Relaxed structures from a DFT study of these cases:
- an O vacancy with added NH near the interface of amorphous SiO2 on amorphous InGaZnO4
- an O vacancy near the interface of amorphous SiO2 on amorphous InGaZnO4

They can include metastable forms and reference structures, such as a clean host or a free molecule. Learned potentials proposed many of the starting structures, and made any amorphous part.

A periodic cell (Ga20HIn20NO149Si35Zn20), relaxed in r2SCAN:
246
Lattice="11 0 0 0 11 0 0 0 26.3236" pbc="T T T"
O 4.417 2.589 0.126
O 6.499 4.394 0.064
Si 9.361 10.05 0.113
O 7.674 9.926 0.205
O 6.912 1.785 0.322
O 9.873 0.501 0.443
O 1.506 7.526 0.498
Zn 8.935 2.084 0.595
Ga 6.311 0.121 0.746
Zn 0.294 5.902 0.668
H 1.078 2.961 0.77
N 2.058 2.747 0.925
In 5.336 5.898 0.902
O 2.23 10.469 0.878
O 9.343 5.99 1.05
O 6.56 7.534 1.136
O 10.008 9.002 1.199
In 8.541 7.626 1.894
Ga 0.898 8.735 1.937
In 1.911 1.055 2.224
O 8.995 3.182 2.191
Zn 2.687 4.011 2.302
O 0.837 4.853 2.331
O 5.998 10.78 2.499
O 4.235 5.322 2.57
Zn 4.545 9.412 2.718
O 2.668 8.475 2.861
Ga 10.563 3.627 2.983
O 5.943 2.828 3.111
O 10.912 7.514 3.123
O 0.714 10.297 3.14
O 0.44 2.074 3.426
O 3.466 10.968 3.4
Zn 7.79 2.455 3.468
O 3.14 2.618 3.625
O 8.08 8.556 3.687
Ga 5.484 4.477 3.769
Zn 3.597 6.998 3.764
O 6.919 5.621 3.931
Zn 7.33 10.298 3.89
In 4.982 1.242 4.058
Zn 0.641 5.95 4.059
Ga 2.191 9.873 4.195
O 8.509 0.815 4.254
O 5.074 8.204 4.253
O 10.218 4.518 4.608
In 10.602 0.617 4.674
In 9.872 8.2 4.801
O 2.385 6.069 4.901
Zn 6.764 7.401 4.882
Ga 2.506 2.199 5.287
O 6.09 10.883 5.299
O 4.718 4.569 5.444
O 1.708 0.546 5.463
In 8.253 4.933 5.465
O 7.198 3.104 5.562
O 2.627 8.995 5.719
O 10.558 9.832 5.769
O 8.536 6.959 5.864
O 4.228 1.889 6.006
Zn 4.969 9.303 5.987
O 0.156 6.977 6.073
Ga 3.118 4.979 6.291
In 7.887 1.23 6.386
O 10.062 1.833 6.351
O 1.81 3.56 6.375
Zn 10.791 3.636 6.384
Ga 1.84 7.539 6.538
Ga 5.564 3.468 6.743
O 6.17 7.937 6.951
O 9.387 4.77 7.326
In 1.973 10.476 7.303
O 2.983 6.399 7.431
Ga 9.968 6.608 7.502
O 8.144 10.473 7.456
O 6.575 4.893 7.616
Zn 10.011 9.814 7.643
O 4.2 10.128 7.61
Ga 4.478 0.946 7.729
O 6.112 1.805 7.65
O 3.976 3.917 7.918
Ga 7.485 8.812 7.899
O 1.508 8.598 8.174
O 2.707 1.261 8.257
O 9.189 8.104 8.282
Zn 10.318 1.639 8.391
Ga 2.345 3.045 8.45
Zn 5.627 6.585 8.354
O 8.457 2.22 8.48
O 0.279 10.975 8.496
Ga 7.918 4.026 8.626
O 0.505 3.228 8.786
O 0.339 6.13 8.755
Ga 6.79 1.473 9.435
In 2.25 6.952 9.402
O 4.319 7.617 9.48
O 6.823 9.088 9.614
O 5 0.702 9.72
Ga 10.732 4.671 9.669
In 4.74 9.593 9.778
O 6.585 3.309 9.934
Zn 4.796 4.096 9.855
O 8.904 4.905 9.945
Zn 0.872 9.646 10.008
O 3.087 3.045 10.249
O 6.253 6.1 10.41
O 3.44 5.559 10.581
O 2.8 10.11 10.734
O 7.64 0.702 10.867
In 8.325 9.646 10.93
O 10.275 10.338 10.89
In 3.083 1.124 10.95
O 1.345 8.001 11.075
Ga 7.891 5.852 11.227
O 0.5 4.987 11.324
Ga 4.749 6.728 11.302
O 9.738 2.526 11.429
Zn 2.321 4.268 11.532
O 8.932 7.306 11.668
In 7.714 2.657 11.835
Ga 10.541 0.908 11.854
O 1.238 1.616 11.97
O 4.75 8.513 12.006
O 5.68 2.515 12.338
In 0.109 6.919 12.349
Zn 10.546 3.849 12.615
O 7.58 4.648 12.591
In 2.675 8.943 12.707
O 7.571 9.494 12.866
O 3.569 1.101 13.028
O 4.549 5.726 13.052
O 9.9 0.073 13.441
O 2.17 6.88 13.369
Si 5.07 1.53 13.51
O 2.431 4.179 13.46
Ga 5.742 9.198 13.505
O 5.904 0.139 13.642
Zn 8.497 7.898 13.556
O 10.23 5.512 13.654
O 10.393 8.407 13.701
O 1.356 10.181 13.731
Zn 7.883 0.208 13.824
In 5.916 4.214 13.884
Si 3.097 5.638 13.874
In 1.887 2.035 13.996
O 8.195 2.12 14.031
O 10.841 2.703 14.141
Si 10.83 9.902 14.145
O 6.597 7.712 14.343
O 4.058 9.219 14.471
O 5.037 2.525 14.756
Si 9.453 2.573 14.982
Si 9.75 5.477 15.198
O 8.631 6.666 15.388
O 9.085 4.051 15.55
O 6.355 5.273 15.524
O 3.421 5.673 15.457
Si 6.973 6.718 15.583
O 10.418 10.051 15.722
O 2.053 2.018 15.983
Si 4.04 9.681 16.044
O 9.728 1.579 16.223
O 0.018 5.729 16.15
O 5.401 10.532 16.246
O 7.92 10.775 16.36
O 2.756 10.539 16.478
Si 9.522 0.032 16.636
O 4.407 3.737 16.984
Si 3.597 5.108 16.97
O 6.618 7.417 16.989
O 4.168 8.427 17.038
Si 2.466 1.008 17.142
Si 6.538 0.171 17.171
O 6.319 1.767 17.294
O 2.104 4.902 17.579
Si 0.608 5.508 17.628
Si 5.229 7.497 17.823
Si 4.992 2.536 17.861
O 4.445 6.098 17.94
O 3.803 1.441 17.979
O 1.285 0.882 18.247
O 9.889 10.797 18.179
O 0.657 6.981 18.299
O 10.636 4.543 18.494
O 6.561 10.533 18.658
Si 10.92 0.692 19.068
O 5.723 8.095 19.25
O 10.131 2.081 19.339
O 5.463 3.151 19.293
O 2.686 8.172 19.559
Si 1.295 7.355 19.722
Si 10.443 3.592 19.786
Si 5.93 9.611 19.82
O 4.425 10.058 20.249
O 3.254 3.865 20.464
O 1.605 5.998 20.532
O 0.281 8.31 20.543
O 0.222 10.958 20.467
Si 4.854 3.881 20.585
O 0.783 3.514 20.67
O 5.26 5.446 20.75
O 9.284 4.19 20.767
Si 3.415 8.925 20.803
Si 1.939 4.527 21.096
O 6.817 9.678 21.158
Si 0.664 9.68 21.337
O 4.188 7.792 21.678
O 2.256 9.663 21.652
O 5.316 3.081 21.904
Si 5.106 6.496 21.971
Si 9.014 3.914 22.34
O 6.615 6.944 22.303
O 7.888 2.772 22.457
O 6.184 0.75 22.699
O 2.082 4.684 22.693
O 10.915 9.694 22.748
Si 6.84 10.27 22.681
Si 6.38 2.336 22.844
O 9.003 7.874 22.974
O 8.416 10.461 23.036
O 10.381 3.53 23.096
O 8.47 5.254 23.141
O 4.468 5.728 23.263
Si 7.867 6.776 23.269
Si 9.515 9.354 23.433
O 6.137 9.306 23.751
Si 3.029 5.245 23.864
O 6.101 2.812 24.359
O 2.339 6.563 24.531
Si 10.818 3.605 24.67
O 1.135 2.73 24.912
O 3.258 4.071 24.947
O 7.448 6.804 24.857
O 9.749 9.38 25.019
O 2.81 9.185 25.074
O 3.002 0.994 25.158
O 10.868 5.143 25.24
O 9.357 3.192 25.413
Si 2.748 2.604 25.639
In 6.135 8.489 25.59
In 8.549 5.129 25.703
Si 2.681 7.667 25.658
Si 5.898 2.898 25.95
Si 3.189 10.56 25.897
O 4.229 7.31 26.158
O 4.824 10.286 26.3

A periodic cell (Ga20HIn20NO149Si35Zn20), relaxed in r2SCAN:
246
Lattice="11 0 0 0 11 0 0 0 26.3236" pbc="T T T"
O 9.758 0.616 0.013
O 6.996 4.552 0.048
O 7.602 10.108 0.077
O 4.708 10.293 0.057
O 6.719 1.925 0.367
O 4.692 3.871 0.473
Zn 8.729 2.305 0.609
Zn 0.496 5.74 0.637
O 1.599 7.446 0.559
Ga 6.201 0.206 0.721
N 2.106 2.542 0.817
O 2.036 10.296 0.81
In 5.497 5.834 0.982
O 9.587 6.085 0.956
O 6.739 7.52 1.121
O 9.927 9.223 1.174
Zn 3.028 3.844 1.931
In 8.733 7.625 1.935
Ga 1.08 8.791 1.91
In 1.945 1.038 2.184
O 9.23 3.005 2.273
O 1.05 4.821 2.298
O 6.082 10.81 2.478
O 4.335 5.424 2.674
Zn 4.648 9.432 2.772
O 2.755 8.512 2.892
Ga 10.816 3.595 2.973
O 6.101 2.866 3.144
O 10.959 7.59 3.055
O 0.782 10.345 3.148
O 3.527 0.005 3.325
Zn 7.923 2.488 3.586
O 3.353 2.692 3.559
O 0.713 2.134 3.658
O 8.178 8.575 3.696
Ga 5.546 4.497 3.796
Zn 3.691 6.999 3.753
O 7.023 5.625 3.927
Zn 0.776 5.99 3.937
Zn 7.404 10.315 3.895
In 5.046 1.293 4.046
Ga 2.277 9.936 4.222
O 8.619 0.796 4.295
O 5.167 8.226 4.259
O 10.335 4.559 4.543
In 10.701 0.627 4.738
In 9.969 8.222 4.818
O 2.434 6.161 4.941
Zn 6.848 7.407 4.875
Ga 2.523 2.259 5.141
O 6.136 10.909 5.271
In 8.373 4.958 5.434
O 1.845 0.546 5.464
O 4.81 4.628 5.48
O 7.315 3.126 5.589
O 2.727 9.015 5.722
O 10.699 9.831 5.801
O 8.611 6.985 5.87
O 4.264 1.942 5.985
Zn 5.03 9.316 5.986
O 0.219 7.004 6.085
O 1.885 3.58 6.33
Zn 10.883 3.678 6.347
Ga 3.18 4.997 6.284
In 7.965 1.245 6.419
O 10.145 1.873 6.368
Ga 1.929 7.537 6.502
Ga 5.622 3.487 6.753
O 6.222 7.933 6.94
O 9.463 4.78 7.312
In 2.044 10.484 7.308
O 3.056 6.405 7.445
O 8.226 10.445 7.398
Ga 10.037 6.624 7.507
O 6.17 1.814 7.649
O 6.627 4.898 7.643
O 4.276 10.155 7.606
Ga 4.522 0.98 7.682
Zn 10.089 9.804 7.666
O 4.036 3.927 7.933
Ga 7.544 8.803 7.877
O 1.573 8.608 8.168
O 2.77 1.268 8.283
Zn 5.647 6.591 8.339
O 9.244 8.107 8.304
Zn 10.397 1.665 8.392
Ga 2.414 3.055 8.448
O 8.515 2.209 8.489
O 0.346 10.993 8.495
Ga 7.976 4.021 8.618
O 0.577 3.251 8.781
O 0.39 6.144 8.769
In 2.298 6.971 9.398
Ga 6.828 1.466 9.456
O 4.369 7.635 9.489
O 6.867 9.105 9.582
O 5.053 0.713 9.727
Ga 10.785 4.679 9.669
In 4.786 9.612 9.76
O 6.641 3.305 9.941
Zn 4.854 4.119 9.861
O 8.951 4.908 9.94
Zn 0.935 9.655 10.003
O 3.146 3.063 10.26
O 6.27 6.086 10.42
O 3.47 5.582 10.591
O 2.849 10.116 10.738
O 7.692 0.696 10.894
In 3.137 1.133 10.934
In 8.375 9.605 10.904
O 10.312 10.328 10.856
O 1.385 8.009 11.085
Ga 7.92 5.854 11.216
O 0.539 4.988 11.331
Ga 4.777 6.74 11.314
O 9.775 2.537 11.412
Zn 2.367 4.282 11.536
O 8.953 7.314 11.653
Ga 10.567 0.906 11.808
In 7.749 2.689 11.823
O 1.268 1.6 11.943
O 4.767 8.508 12.035
In 0.138 6.916 12.345
O 5.718 2.521 12.353
Zn 10.587 3.843 12.614
O 7.601 4.669 12.596
In 2.694 8.946 12.717
O 7.568 9.469 12.822
O 3.601 1.113 13.026
O 4.563 5.73 13.078
O 9.92 0.071 13.395
O 2.181 6.881 13.391
Si 5.1 1.539 13.523
O 2.444 4.18 13.466
Ga 5.754 9.201 13.525
O 5.923 0.136 13.648
Zn 7.901 0.224 13.648
O 10.218 5.509 13.631
Zn 8.505 7.894 13.553
O 10.398 8.402 13.681
O 1.363 10.176 13.749
In 5.941 4.224 13.895
Si 3.109 5.637 13.893
In 1.899 2.022 13.964
O 8.21 2.109 13.997
O 10.854 2.688 14.141
Si 10.825 9.9 14.128
O 6.636 7.757 14.404
O 4.07 9.213 14.501
O 5.074 2.532 14.774
Si 9.457 2.549 14.965
Si 9.748 5.454 15.176
O 8.648 6.651 15.412
O 9.079 4.029 15.527
O 6.35 5.298 15.54
O 3.416 5.665 15.484
Si 6.994 6.731 15.623
O 10.354 10.033 15.69
O 2.097 2.013 15.945
O 0.04 5.679 16.106
Si 4.041 9.686 16.069
O 9.697 1.548 16.208
O 5.366 10.589 16.267
O 2.727 10.51 16.495
O 7.883 10.748 16.483
Si 9.486 0.005 16.64
O 4.389 3.743 17.044
Si 3.589 5.121 17.003
O 6.646 7.405 17.049
Si 2.459 1.003 17.115
O 4.208 8.454 17.089
Si 6.496 0.181 17.235
O 6.308 1.783 17.372
O 2.091 4.945 17.622
Si 0.576 5.506 17.606
Si 4.955 2.523 17.907
Si 5.25 7.5 17.871
O 3.78 1.413 17.981
O 4.447 6.109 17.97
O 1.259 0.948 18.2
O 9.922 10.757 18.169
O 0.552 6.995 18.252
O 10.588 4.54 18.46
O 6.427 10.545 18.727
Si 10.912 0.714 19.026
O 10.059 2.069 19.275
O 5.715 8.08 19.324
O 5.341 3.081 19.388
O 2.583 8.104 19.585
Si 10.341 3.58 19.735
Si 1.138 7.376 19.693
Si 5.838 9.608 19.894
O 4.314 9.955 20.341
O 0.273 0.038 20.443
O 3.111 3.994 20.444
O 1.326 6.023 20.544
O 0.144 8.396 20.464
Si 4.697 3.834 20.642
O 0.65 3.509 20.668
O 9.125 4.139 20.677
O 5.251 5.348 20.837
Si 3.307 8.808 20.86
Si 1.762 4.574 21.086
O 6.697 9.785 21.248
Si 0.593 9.719 21.297
O 4.008 7.629 21.742
O 2.153 9.562 21.706
O 4.984 2.99 21.991
Si 4.973 6.371 22.057
Si 8.833 3.954 22.254
O 6.434 6.939 22.409
O 7.574 2.978 22.471
O 1.886 4.739 22.683
O 8.865 7.996 22.748
O 10.793 9.803 22.682
Si 6.717 10.356 22.781
O 6.064 0.83 22.915
Si 6.131 2.433 22.969
O 10.171 3.43 22.995
O 8.505 5.38 23.022
O 8.306 10.57 23.101
Si 7.814 6.859 23.187
O 4.351 5.506 23.307
Si 9.397 9.415 23.333
O 6.052 9.345 23.827
Si 2.913 4.978 23.898
O 5.85 2.97 24.475
Si 10.569 3.429 24.57
O 2.922 3.567 24.701
O 2.403 6.239 24.799
O 7.574 6.945 24.797
O 0.647 2.247 24.853
O 9.665 9.301 24.928
O 2.871 0.821 25.123
O 2.842 8.999 25.061
O 10.931 4.904 25.178
O 9.12 3.178 25.301
Si 2.196 2.31 25.499
In 8.755 5.334 25.59
In 6.157 8.462 25.637
Si 2.787 7.503 25.736
H 10.488 0.917 25.758
Si 3.095 10.396 25.893
Si 5.992 3.285 26.05
O 4.354 7.267 26.209
Si 9.247 10.034 26.294

A periodic cell (Ga20HIn20NO149Si35Zn20), relaxed in r2SCAN:
246
Lattice="11 0 0 0 11 0 0 0 26.3236" pbc="T T T"
Si 9.351 10.109 0.102
O 4.783 10.287 0.072
O 7.661 9.981 0.189
O 9.799 0.582 0.435
O 6.761 1.89 0.386
O 4.682 3.737 0.534
O 1.582 7.478 0.519
Zn 8.86 2.175 0.611
Zn 0.46 5.811 0.614
Ga 6.311 0.161 0.741
N 2.032 2.607 0.731
H 1.1 3.007 0.801
O 2.124 10.403 0.817
In 5.447 5.791 0.924
O 9.555 6.059 0.96
O 6.68 7.47 1.148
O 10.043 9.064 1.162
In 8.671 7.605 1.9
Ga 0.956 8.756 1.893
Zn 3.054 3.862 1.97
In 1.905 1.023 2.199
O 9.059 3.231 2.208
O 1.011 4.768 2.24
O 6.073 10.802 2.502
O 4.318 5.401 2.66
Zn 4.632 9.399 2.716
O 2.719 8.476 2.844
Ga 10.671 3.64 2.949
O 10.961 7.514 3.081
O 0.754 10.289 3.138
O 6.017 2.857 3.16
O 3.519 10.954 3.32
O 0.488 2.064 3.402
Zn 7.867 2.495 3.503
O 3.192 2.568 3.483
Zn 3.673 6.997 3.733
O 8.174 8.568 3.675
Ga 5.563 4.519 3.794
O 7.02 5.64 3.93
Zn 0.796 5.944 3.921
Zn 7.409 10.305 3.888
In 5.038 1.231 4.023
Ga 2.258 9.871 4.165
O 8.57 0.835 4.26
O 5.144 8.224 4.252
O 10.339 4.565 4.559
In 10.659 0.628 4.682
In 9.966 8.199 4.798
O 2.43 6.153 4.932
Zn 6.841 7.424 4.869
Ga 2.566 2.234 5.187
O 6.151 10.895 5.285
O 1.78 0.572 5.412
In 8.373 4.964 5.433
O 4.777 4.601 5.456
O 7.29 3.153 5.581
O 2.682 9.024 5.71
O 10.618 9.848 5.775
O 4.274 1.916 5.944
O 8.598 6.99 5.87
Zn 5.026 9.318 5.976
O 0.206 7.014 6.101
O 10.124 1.877 6.333
O 1.877 3.58 6.296
Ga 3.167 5.003 6.285
In 7.942 1.256 6.382
Zn 10.875 3.676 6.361
Ga 1.91 7.546 6.512
Ga 5.632 3.507 6.741
O 6.218 7.95 6.943
O 9.454 4.793 7.316
In 2.014 10.5 7.266
O 3.036 6.41 7.443
Ga 10.02 6.643 7.513
O 8.192 10.497 7.45
O 6.153 1.833 7.63
O 6.613 4.919 7.644
Zn 10.059 9.832 7.647
O 4.255 10.155 7.587
Ga 4.52 0.975 7.678
O 4.021 3.925 7.911
Ga 7.528 8.833 7.882
O 2.757 1.28 8.221
O 1.577 8.629 8.171
O 9.228 8.133 8.299
Zn 10.375 1.67 8.363
Ga 2.406 3.055 8.448
Zn 5.665 6.612 8.356
O 0.333 0.006 8.473
O 8.504 2.232 8.468
Ga 7.97 4.04 8.614
O 0.566 3.266 8.75
O 0.376 6.166 8.778
Ga 6.831 1.479 9.426
In 2.294 6.978 9.399
O 4.362 7.639 9.489
O 6.853 9.105 9.594
O 5.043 0.723 9.701
Ga 10.781 4.689 9.663
In 4.772 9.619 9.749
Zn 4.847 4.122 9.847
O 6.632 3.314 9.93
O 8.948 4.915 9.941
Zn 0.934 9.663 9.985
O 3.136 3.057 10.248
O 6.28 6.108 10.419
O 3.481 5.577 10.581
O 2.848 10.13 10.736
O 7.684 0.708 10.866
In 8.372 9.631 10.898
O 10.318 10.341 10.852
In 3.147 1.14 10.957
O 1.39 8.019 11.084
Ga 7.926 5.864 11.219
O 0.542 4.991 11.323
Ga 4.781 6.746 11.313
O 9.776 2.539 11.41
Zn 2.369 4.285 11.531
O 8.963 7.322 11.654
Ga 10.577 0.913 11.813
In 7.747 2.685 11.814
O 1.276 1.614 11.95
O 4.769 8.518 12.031
O 5.717 2.526 12.348
In 0.143 6.926 12.342
Zn 10.581 3.853 12.607
O 7.609 4.667 12.589
In 2.701 8.953 12.719
O 7.58 9.489 12.823
O 3.608 1.123 13.04
O 4.573 5.739 13.072
O 9.929 0.079 13.399
O 2.191 6.887 13.386
Si 5.11 1.55 13.528
O 2.457 4.188 13.461
Zn 8.516 7.911 13.547
Ga 5.762 9.213 13.518
O 10.23 5.519 13.629
O 5.934 0.149 13.651
Zn 7.913 0.229 13.692
O 10.41 8.413 13.684
O 1.373 10.187 13.748
In 5.955 4.236 13.894
Si 3.12 5.644 13.89
In 1.905 2.041 13.974
O 8.219 2.122 14.001
O 10.862 2.704 14.137
Si 10.838 9.91 14.132
O 6.643 7.763 14.387
O 4.083 9.231 14.499
O 5.092 2.546 14.776
Si 9.468 2.567 14.966
Si 9.761 5.473 15.176
O 8.657 6.668 15.402
O 9.093 4.047 15.528
O 6.362 5.311 15.536
O 3.431 5.67 15.479
Si 7.003 6.745 15.614
O 10.373 10.049 15.696
O 2.114 2.04 15.953
O 0.049 5.71 16.107
Si 4.057 9.706 16.067
O 9.72 1.569 16.208
O 5.386 10.602 16.271
O 2.746 10.537 16.489
O 7.902 10.775 16.465
Si 9.506 0.026 16.643
Si 3.601 5.137 17.005
O 6.654 7.428 17.034
Si 2.477 1.024 17.12
O 4.402 3.758 17.054
O 4.215 8.47 17.084
Si 6.517 0.199 17.234
O 6.322 1.8 17.376
O 2.1 4.972 17.619
Si 0.588 5.54 17.608
Si 4.972 2.541 17.919
Si 5.262 7.519 17.863
O 3.797 1.432 17.99
O 4.462 6.127 17.964
O 1.274 0.96 18.201
O 9.932 10.784 18.174
O 0.571 7.031 18.251
O 10.597 4.577 18.462
O 6.472 10.557 18.723
Si 10.928 0.739 19.033
O 10.083 2.1 19.272
O 5.736 8.098 19.312
O 5.369 3.102 19.397
O 2.606 8.14 19.578
Si 10.356 3.612 19.735
Si 1.158 7.418 19.691
Si 5.874 9.622 19.89
O 4.35 9.99 20.322
O 3.145 4.055 20.41
O 0.29 0.07 20.451
O 1.345 6.064 20.543
O 0.169 8.435 20.469
Si 4.725 3.873 20.643
O 0.675 3.55 20.658
O 9.13 4.161 20.669
O 5.306 5.378 20.841
Si 3.339 8.848 20.846
Si 1.792 4.614 21.065
O 6.733 9.769 21.245
Si 0.617 9.754 21.312
O 4.061 7.674 21.718
O 2.187 9.599 21.696
O 4.972 3.03 22.003
Si 5.041 6.428 22.043
Si 8.831 3.992 22.248
O 6.499 6.994 22.404
O 7.555 3.044 22.485
O 1.94 4.76 22.662
O 10.838 9.841 22.704
O 6.081 0.84 22.829
Si 6.762 10.372 22.767
O 8.921 8.054 22.851
Si 6.126 2.438 22.96
O 10.166 3.45 22.974
O 8.543 5.423 23.018
O 8.342 10.621 23.083
Si 7.864 6.903 23.219
O 4.407 5.582 23.301
Si 9.449 9.498 23.404
O 6.107 9.386 23.847
Si 2.962 5.061 23.861
O 5.825 2.886 24.491
Si 10.594 3.431 24.539
O 0.778 2.339 24.705
O 3.035 3.661 24.693
O 2.406 6.319 24.735
O 7.587 6.931 24.826
O 9.721 9.458 24.987
O 2.871 9.07 25.076
O 3.043 0.92 25.163
O 10.948 4.899 25.183
O 9.171 3.152 25.31
Si 2.275 2.368 25.354
In 8.738 5.267 25.605
In 6.209 8.461 25.647
Si 2.786 7.557 25.713
Si 3.182 10.453 25.912
Si 5.991 3.207 26.065
O 4.341 7.271 26.194
O 6.921 4.544 26.302

A periodic cell (Ga20HIn20NO149Si35Zn20, charge +1, net moment 1 μB), relaxed in r2SCAN:
246
Lattice="11 0 0 0 11 0 0 0 26.3236" pbc="T T T"
O 4.785 10.271 0.003
Si 9.318 10.031 0.121
O 7.628 9.885 0.21
O 6.739 1.828 0.383
O 4.6 3.633 0.434
O 9.746 0.509 0.452
O 1.522 7.485 0.542
Zn 8.829 2.112 0.598
N 2.253 2.571 0.618
Zn 0.389 5.829 0.586
Ga 6.296 0.1 0.728
In 5.303 5.684 0.845
O 2.188 10.538 0.813
H 1.963 3.512 0.9
O 9.493 6.018 0.985
O 6.578 7.37 1.123
O 9.98 8.99 1.211
In 8.53 7.543 1.89
Ga 0.866 8.684 1.959
In 1.969 1.079 2.218
O 8.985 3.222 2.174
O 0.962 4.696 2.165
O 6.028 10.758 2.498
O 4.399 5.448 2.716
Zn 4.589 9.386 2.735
Ga 10.606 3.603 2.884
O 2.708 8.469 2.865
Zn 2.725 4.388 3.014
O 10.926 7.459 3.135
O 0.73 10.243 3.141
O 5.987 2.837 3.167
O 0.406 1.998 3.267
O 3.502 10.976 3.381
Zn 7.844 2.455 3.486
O 3.072 2.589 3.576
O 8.107 8.521 3.689
Ga 5.632 4.52 3.808
Zn 3.656 7.036 3.825
Zn 7.387 10.28 3.866
O 7.07 5.644 3.979
In 5.058 1.212 4.058
O 8.553 0.802 4.241
Zn 0.595 5.953 4.154
Ga 2.227 9.864 4.175
O 5.118 8.232 4.318
In 10.638 0.61 4.646
O 10.312 4.463 4.553
O 2.464 5.693 4.604
In 9.907 8.237 4.789
Zn 6.825 7.396 4.934
Ga 2.575 2.164 5.307
O 6.179 10.881 5.308
O 1.731 0.54 5.432
O 4.805 4.567 5.466
In 8.369 4.91 5.477
O 7.28 3.11 5.574
O 2.619 8.991 5.713
O 10.566 9.847 5.796
O 8.66 6.944 5.897
O 4.287 1.865 5.973
O 0.254 6.965 6.025
Zn 5.054 9.315 6.02
O 10.116 1.823 6.332
Ga 3.167 4.965 6.264
In 7.938 1.222 6.381
O 1.874 3.534 6.369
Zn 10.872 3.607 6.398
Ga 1.807 7.66 6.668
Ga 5.645 3.496 6.772
O 6.263 7.928 6.958
O 9.489 4.756 7.321
O 2.973 6.425 7.318
In 2.016 10.525 7.303
Ga 10.004 6.62 7.467
O 8.164 10.509 7.532
O 6.159 1.825 7.646
O 6.661 4.903 7.638
O 4.232 10.128 7.595
Ga 4.543 0.94 7.737
Zn 10.04 9.868 7.683
O 4.024 3.955 7.919
Ga 7.548 8.819 7.933
O 2.772 1.29 8.221
O 1.567 8.654 8.244
O 9.265 8.125 8.278
Zn 10.373 1.665 8.406
Zn 5.733 6.589 8.402
O 0.339 0.01 8.503
O 8.513 2.217 8.474
Ga 2.412 3.064 8.466
Ga 7.974 4.011 8.653
O 0.401 6.164 8.722
O 0.568 3.256 8.776
Ga 6.856 1.446 9.431
In 2.308 6.936 9.42
O 4.357 7.599 9.454
Ga 10.784 4.707 9.643
O 6.86 9.036 9.641
O 5.056 0.679 9.701
In 4.779 9.573 9.801
O 6.641 3.284 9.941
Zn 4.86 4.089 9.887
O 8.955 4.937 9.932
Zn 0.922 9.656 10.045
O 3.151 3.035 10.257
O 6.272 6.068 10.426
O 3.473 5.55 10.59
O 2.849 10.111 10.747
O 7.677 0.67 10.873
O 10.304 10.333 10.871
In 3.133 1.121 10.981
In 8.363 9.608 10.966
O 1.394 7.992 11.086
Ga 7.924 5.84 11.241
O 0.54 4.991 11.307
Ga 4.778 6.705 11.338
O 9.752 2.517 11.409
Zn 2.352 4.25 11.541
O 8.944 7.313 11.67
Ga 10.561 0.903 11.843
In 7.729 2.624 11.857
O 1.263 1.613 11.954
O 4.774 8.494 12.012
O 5.687 2.499 12.344
In 0.145 6.913 12.358
Zn 10.561 3.842 12.586
O 7.596 4.628 12.589
In 2.699 8.932 12.739
O 7.59 9.472 12.894
O 3.585 1.095 13.056
O 4.567 5.709 13.07
O 9.913 0.061 13.422
O 2.191 6.866 13.386
Si 5.09 1.522 13.531
O 2.446 4.167 13.465
Ga 5.76 9.183 13.527
O 5.919 0.125 13.645
O 10.213 5.501 13.616
Zn 8.515 7.874 13.582
O 10.413 8.396 13.693
O 1.365 10.179 13.737
Zn 7.896 0.187 13.842
In 5.947 4.204 13.909
Si 3.113 5.62 13.896
In 1.887 2.024 13.995
O 8.203 2.099 14.025
O 10.845 2.694 14.119
Si 10.836 9.895 14.142
O 6.601 7.7 14.371
O 4.074 9.204 14.485
O 5.078 2.516 14.779
Si 9.465 2.558 14.971
Si 9.753 5.459 15.168
O 8.641 6.652 15.383
O 9.088 4.036 15.529
O 3.433 5.649 15.478
O 6.365 5.263 15.553
Si 6.983 6.708 15.611
O 10.387 10.033 15.71
O 2.067 2.005 15.976
O 0.045 5.705 16.086
Si 4.048 9.673 16.06
O 9.736 1.559 16.207
O 5.389 10.553 16.258
O 7.901 10.781 16.394
O 2.742 10.51 16.474
Si 9.509 0.018 16.64
O 4.372 3.724 17.043
Si 3.586 5.111 17.006
O 6.642 7.401 17.025
Si 2.457 0.984 17.132
O 4.2 8.426 17.059
Si 6.519 0.173 17.209
O 6.304 1.768 17.355
O 2.081 4.96 17.609
Si 0.577 5.552 17.595
Si 4.957 2.512 17.908
Si 5.248 7.489 17.854
O 3.785 1.399 17.987
O 4.454 6.095 17.964
O 1.268 0.878 18.224
O 0.579 7.06 18.199
O 9.887 10.782 18.181
O 10.572 4.609 18.456
O 6.52 10.518 18.692
Si 10.902 0.72 19.043
O 10.094 2.109 19.242
O 5.722 8.08 19.295
O 5.369 3.086 19.375
O 2.613 8.199 19.526
Si 1.183 7.443 19.634
Si 10.347 3.62 19.716
Si 5.897 9.602 19.866
O 4.381 10.015 20.292
O 3.143 3.985 20.428
O 1.419 6.065 20.429
O 0.214 0.057 20.477
O 0.186 8.417 20.456
O 0.665 3.569 20.638
Si 4.731 3.851 20.628
O 9.13 4.141 20.676
O 5.268 5.374 20.811
Si 3.346 8.889 20.803
Si 1.798 4.625 21.015
O 6.761 9.713 21.221
Si 0.606 9.738 21.311
O 4.067 7.704 21.668
O 2.191 9.634 21.658
O 5.023 3.016 21.982
Si 5.03 6.448 21.995
Si 8.845 3.939 22.253
O 6.508 6.964 22.361
O 7.605 2.944 22.477
O 1.893 4.854 22.609
O 10.848 9.771 22.722
Si 6.768 10.306 22.748
O 6.084 0.774 22.784
Si 6.157 2.37 22.923
O 8.935 7.978 22.876
O 10.189 3.423 22.993
O 8.507 5.352 23.038
O 8.343 10.544 23.102
Si 7.848 6.845 23.211
O 4.375 5.642 23.274
Si 9.457 9.426 23.422
Si 2.926 5.119 23.8
O 6.09 9.325 23.822
O 5.846 2.8 24.455
O 3.029 3.668 24.549
Si 10.576 3.428 24.567
O 2.346 6.318 24.743
O 0.77 2.34 24.788
O 7.534 6.871 24.816
O 3.052 0.897 25.018
O 9.718 9.384 25.013
O 2.802 9.076 25.095
Si 2.341 2.357 25.2
O 10.904 4.905 25.191
O 9.155 3.125 25.325
In 8.667 5.221 25.624
In 6.158 8.399 25.624
Si 2.719 7.563 25.72
Si 3.186 10.476 25.87
Si 5.953 3.122 26.029
O 4.266 7.255 26.195
O 6.855 4.473 26.31
